Simulation summary

Compound, Symmetry, Functional, Bulk modulus B [GPa]
tetragonal Hg1 K2 Si1 Te4, I4̄2m, r2SCAN+rVV10, 22